First-principles data

With rev-vdW-DF2, we obtain for Hf(MeCp) adsorbed on Hf/N-terminated HfN(100) a shortest bond from adsorbate Hf to surface N of 2.12 Å, a shortest bond from adsorbate Hf to surface Hf of 3.12 Å, a longest Hf-C bond length within the adsorbate of 2.54 Å and a longest C-C bond length within the adsorbate of 1.50 Å.